Formula & Symmetry & System & Method & Remark & Core-level Cd 3d binding-energy shift (relative to the perfect crystal) [eV] \\
\hline
zinc-blende CdTe & F-43m & Cd on Te's site, charge +2, atom: Cd with 4 Cd at 3.32 to 3.44 Å, part of the defect & PBEsol ΔSCF on r2SCAN geometries & such values missed their lab check, which had only other elements & 1.03 \\